AlN(10-10) (clean surface), surface N atom (bonded to 3 Al, and to Mo of the adsorbate; 0.1 Å above the adsorbate-free surface's top heavy atom) beside reacted MoO2Cl2 (split into ClMoO2 (on Al and N) and Cl (on Al)), adsorbed at an areal density of 1.08/nm² by r2SCAN+rVV10 (remark: other products may be lower) → shortest bond length N-Al 1.86 Å, longest bond length N-Al 1.96 Å, bond length N-Mo (to the adsorbate) 2.18 Å